Sn2Mg6Ba in P4/mmm by r2SCAN => L* (CIELAB colour) 86, color coordinate a* -1, CIELAB b* 2, chroma (C*_ab) 2
Li7B18Cl in Amm2 by r2SCAN => B 2p electron count per atom (filled states) 2.6, Cl 3p electron count per atom (filled states) 5.7, centroid of the occupied Cl 3p PDOS (E_VBM = 0) -5.88 eV
GaCuSc2 in Fm-3m by r2SCAN => shear modulus 52.5 GPa, Young's modulus (Y) 132 GPa, Poisson coefficient 0.26, volumetric mass density 5.18 g/cm^3, bulk modulus under hydrostatic loading 92.4 GPa, universal anisotropic index 0.48
SmTbNBr3 in C2/m by HSE06 (remark: 4f levels left out) => theoretical direct band gap 3.28 eV